Simulation summary

PBEsol on HSE06 geometries run on zinc blende Si0.5Ge0.5, interstitial Mn, an ordered alloy, charge 0, spin 3/2, about C3v symmetry, nucleus: Mn with 4 Si at 2.43 to 2.53 Å and 6 Ge at 2.77 to 2.86 Å, part of the defect and with the most spin (remark: not checked against measurements; the ground state is unsure) finished: ⁵⁵Mn quadrupole coupling constant C_Q = 24.5 MHz
PW6B95-D3(BJ)//ωB97X-D3(BJ) run on protolytic elimination of HCl from SiHCl3 + (CH3)3CNH2 to form SiHCl2NHC(CH3)3 in the gas phase (remark: the same calculation in ωB97M-V missed its lab check on activation energies) finished: enthalpic barrier at 298 K from infinitely separated reactants along the singlet reaction path = 28.3 kJ mol⁻¹
RPBE on r²SCAN+rVV10 geometries run on ferroelectric Pca2_1 Hf0.5Zr0.5O2(001) film sandwiched between Ti-terminated TiN(111) electrodes under short-circuit conditions, 8 cation monolayers, ordered alloy, rock-salt TiN coherently strained to the film, ideal abrupt single-domain model, polarization with respect to cubic fluorite (Fm-3m), O-deficient top interface with 1/2 O missing per outermost cation, P toward the top interface (remark: not checked against measurements; the film became distorted at an interface; the reference film became distorted at an interface) finished: Δ(E_CBM − E_F) at the top interface relative to the stoichiometric termination = 0.04 eV
r²SCAN+rVV10 run on proton bound to O at the head-to-tail 90° domain wall on (101) in tetragonal PbTiO3, defect charge +1, position (0, 0.5, 0.5) in the cell of the nonpolar reference structure, wall area per defect 89 Å² (remark: not checked against measurements; the periodic cell distorts the wall's potential step; uncorrected for its images' field, which can attract the wall; a lower bound) finished: overall migration barrier of the domain wall past the defect in the easier direction = 0.132 eV, overall DW propagation barrier across the defect site (harder direction) = 0.160 eV
r2SCAN run on In-Ga-Zn oxide (amorphous, 2:3:1 metal atomic ratio), O atom (neighbours Ga at 1.86 Å (which has 4 O), Ga at 1.91 Å (4 O), In at 2.11 Å (5 O); 3.36 Å from the defect) at an O vacancy holding one H (charge +1; as H on metal; the missing O was bonded to 1 In and 2 Ga; nearest metals Ga at 1.8 Å, In at 1.9 Å, Ga at 2.8 Å, Ga at 3.3 Å and Ga at 3.4 Å) (remark: not checked against measurements; a learned potential made the glass; without the cell's charged background, about 0.2 eV higher per unit of positive charge; with the core hole its sign may differ) finished: initial-state O 1s core-level binding energy shift relative to the O average in the defect-free film = 0.10 eV, initial-state O 1s core-level binding energy shift relative to the same atom in the defect-free structure = 0.23 eV
PBEsol ΔSCF on r²SCAN+rVV10 geometries run on (-111)-oriented monoclinic HfO2 with a hydroxylated surface holding 2.3 terminal OH, 2.3 bridged OH and 2.3 H2O per square nanometre, C atom (in C2H5Zn; bonded to 3 H and C) of the adsorbed product of the step O-H* + ZnEt2 → O-ZnEt* + C2H6, surface coverage 0.76 nm⁻² (remark: its lab check passed, but had no case like this; the product may have lower forms) finished: BE(C 1s) relative to E_vac of the surface prior to adsorption (single-line experimental calibration) = 289.44 eV
r²SCAN-D4/SMD//B3LYP-D4 with no outer waters and a literature proton hydration energy run on [Cd(C4H4O6)(H2O)5](aq) ⇌ [Cd(C4H4O6)(OH)(H2O)2]⁻(aq) + 2 H2O + H⁺(aq), ligand, in any protonation state: L-tartrate (remark: the same calculation in ωB97M-V/SMD missed its lab check; the method's mean absolute error on like measurements is 4.0 log units) finished: −log K_a at 25 °C = 10.9
HSE06 (relaxed in HSE06) run on Cl occupying the oxygen site in amorphous 10:1:1 In-Ga-Zn oxide (remark: a learned potential made the glass; not checked against measurements; the sites that gave a value needn't be typical; some of the neutral vacancies are shallow in r2SCAN, and may ionise in a larger cell) finished: standard deviation over sites of the Fermi level, counted upwards from the conduction band minimum, at which the ion takes two electrons and parts into a neutral O vacancy and a distant ion (charge +1) = 0.68 eV
HISS run on C on Si's site near the interface of nitrided SiO2 on the polar faces of 4H-SiC, 0.9 Å into the amorphous SiO2 from interface 2, the C face, (000-1), of 4H-SiC against nitrided SiO2, at a site bonded to 1 C + 3 O, Fermi level at the VBM of 4H-SiC, against graphite and Si (remark: one site in one model; includes a wider rearrangement of the stack; not converged with the cell's size; not checked against measurements) finished: formation energy (q = +2) = 5.12 eV
r²SCAN on HSE06 geometries run on rutile SnO2 (P42/mnm, #136), N-N pair (N_O–N_O), charge 0, spin 1, about C2h symmetry, nucleus: Sn with 6 O at 2.04 to 2.07 Å, 4.71 Å from the atom with the most spin, mean of 2 alike finished: Voronoi spin population of the atom = -0.001 electrons
r2SCAN run on amorphous indium-gallium oxide (1:5 In:Ga), Ga atom (bonded to 4 O; 3.75 Å from the defect) at interstitial H (charge -1; as H on metal; nearest metals Ga at 1.6 Å, Ga at 2.9 Å, In at 3.4 Å, In at 3.4 Å and Ga at 3.5 Å) (remark: not checked against measurements; a learned potential made the glass; usually not the lowest form at this charge; without the cell's charged background, about 0.2 eV higher per unit of positive charge; with the core hole its sign may differ) finished: initial-state Ga 1s core-level binding energy shift relative to the Ga average in the defect-free film = -0.41 eV, initial-state Ga 1s core-level binding energy shift relative to the same atom in the defect-free structure = 0.03 eV
harmonic transition-state theory on RPBE//rev-vdW-DF2 run on elementary step MoCl4* + SiH3* → MoCl3* + SiH3Cl* on Si-terminated Mo5Si3(110) (remark: a bond is so stretched that an adsorbate may be little more than its pieces; the barrier may be far too high, as the path may not begin at the reactant's lowest pose; the path may not begin at the reactant's pose) finished: log10 of the forward rate constant in s⁻¹ at 200 °C, per site at unit coverages = -0.1, log10 of the forward rate constant in s⁻¹ at 300 °C, per site at unit coverages = 2.2, log10 of the forward rate constant in s⁻¹ at 400 °C, per site at unit coverages = 3.8
ωB97M-V/SMD//B3LYP-D4 with no outer waters run on aqueous conversion of [Ce(CH4N2O)(H2O)7]³⁺ (dodecahedral, doublet, ligand bound by 1 carbonyl O) to [Ce(CH4N2O)(H2O)6]³⁺ (capped trigonal prismatic, doublet, ligand bound by 1 carbonyl O), balanced by liquid water; ligand, in any protonation state: urea (remark: not checked against measurements) finished: standard Gibbs free energy change at 25 °C = 9.9 kJ mol⁻¹
LAK on r²SCAN geometries run on amorphous gallium-zinc oxide (1:2 Ga:Zn), Zn atom (bonded to 4 O; to 3 O without the defect; 2.68 Å from the defect) at interstitial H (charge -1; as a hydroxyl; nearest metals Ga at 2.4 Å, Zn at 2.5 Å, Zn at 2.5 Å, Zn at 2.7 Å and Zn at 2.7 Å) (remark: such values missed their lab check; a learned potential made the glass; metals trap two of the electrons, and in HSE06 such forms are almost never as stable as charge +1; includes a lasting rearrangement of the glass) finished: ⁶⁷Zn C_Q = 24.9 MHz
HSE06 ΔSCF on r²SCAN+rVV10 geometries run on α-cristobalite SiO2(101) with 2.4 OSiMe3 and 2.4 OH per nm², O atom (in a molecule with no bond to the surface; bonded to C; accepting an H bond from O) of intact adsorbed EtCOOH, coverage 0.61 per nm² (remark: not checked against measurements; one of several forms of this termination; at best metastable, as a reacted form is lower) finished: ΔBE O 1s vs. gaseous propionic acid reference (O bonded to C) = -1.07 eV
r2SCAN run on Ni2Si (Pnma, #62), free-standing 0.92 nm thick (010) film, 5-layer slab finished: geometry-optimised interlayer separation (layers 1 and 2 from the top) = 1.838 angstrom, geometry-optimised interlayer separation (layers 2 and 3 from the top) = 1.842 angstrom, geometry-optimised interlayer separation (layers 3 and 4 from the top) = 1.842 angstrom